Calculated properties

With r2SCAN, we obtain for neutral antisite Zn on the Ga sublattice (site 1 of 3) in tetragonal Ca2Cu3ZnGa4 (P-4m2) (30-site supercell, all Δμ = 0 relative to the elemental phases) a defect formation energy of 0.4 eV.
With HSE06, we obtain for monoclinic Ta2IrNi8 (C2/m) a calculated band gap of 0.0 eV.